First-principles data

DFT-PBEsol gives TiCuAg3Al (Amm2) a ΔH$_f$ of -0.1 eV atom⁻¹.